Simulation summary

formula; space group; system; functional; remark; result; lab value
Mo3Si; Pm-3n, cubic; -; RPBE on rescaled r2SCAN geometries; -; ΔH_f -0.3 eV atom⁻¹; formation enthalpy = -116.5 kJ/mol (cubic)
amorphous In-Zn-O with In:Zn = 2:1; -; "In atom (bonded to 5 O; 2.52 Å from the defect) at interstitial H (charge -1; as a hydroxyl; nearest metals In at 2.3 Å, Zn at 2.3 Å, In at 2.4 Å, In at 2.5 Å and In at 2.9 Å)"; LAK on r2SCAN geometries; "such values missed their lab check, which had only other elements; a learned potential made the glass; it may ionize in a larger cell; metals trap two of the electrons, and in HSE06 such forms are almost never as stable as charge +1; includes a lasting rearrangement of the glass"; indium-115 quadrupolar coupling C_Q -198 MHz; -